Computed values

Q: What does HSE06 give for oxygen vacancy in amorphous In–W–Zn–O (In:W:Zn = 3:1:2) (remark: a learned potential made the glass; not checked against measurements; the RPA puts such levels lower in energy; single trapped electrons weren't searched, and may be lower in hybrids; at some sites another trap is over 1 eV lower)?
A: The SD over sites of the +2/0 charge transition level, without a site change between charge states is 0.34 eV.

Task: estimate the HISS result for interstitial H in amorphous In-Hf-Zn oxide (In:Hf:Zn = 3:1:2) (remark: a learned potential made the glass; not checked against measurements; some of its traps are shallow in r2SCAN, and may ionise in a larger cell).
Answer: std. dev. of the charge-state transition level ε(+1/-1) over sites 0.26 eV and standard deviation over sites of the transition level ε(+1/-1), including any exothermic hop at each charge 0.25 eV

Q: What does HISS give for interstitial hydrogen in amorphous indium antimony oxide (In:Sb = 5:1) (remark: a learned potential made the glass; not checked against measurements)?
A: The intersite standard deviation of the (+1/-1) level position (hydride centres only in the -1 state) is 0.12 eV.

Q: What does HISS give for oxygen vacancy in amorphous mixed Ga–Zn oxide, metal ratio Ga:Zn = 1:2 (remark: a learned potential made the glass; not checked against measurements)?
A: The std. dev. of the charge-state transition level ε(+2/0) over sites is 0.32 eV.